{"compound": "α-cristobalite SiO2(101) with 4.9 single silanols per nm²", "system": "band of the Si-O stretch of OH bonded to Ga and Si (one mode per cell) at the reacting site before the step Ga-O-H* + HfCl4 → Ga-O-HfCl3* + HCl (earlier: GaMe3 binds at O-H and loses Me as CH4, then H2O replaces the grafted group's Me with OH, releasing CH4 (twice)), 1.6 nm² cell", "method": "rev-vdW-DF2", "bond length averaged over the stretching bonds [Å]": 1.697}